cubic boron arsenide [F-43m, no. 216], Mg on the B site, q = -1 by HSE06 => Mg–As distance to the 4 nearest As neighbors 2.33 Å, k_stretch(Mg–As) for the 4 nearest As atoms 11.5 eV/Å²
zinc-blende GaAs [F-43m], Mg on Ga's site, charge -1 by PBEsol => Mg–As distance to the 4 nearest As neighbors 2.53 Å, k_stretch(Mg–As) for the 4 nearest As atoms 5.2 eV/Å²